First-principles data

crystal; symmetry; system; method; density of states within about 0.2 eV of the Fermi level [states/eV per atom]; largest spin moment on one atom [μB]; largest orbital moment on one atom, in size [μB]
(110) Sc2RuCo surface; P4/mmm; 4.4 Å film; PBEsol+SOC; 1.132; 1.085; 0.078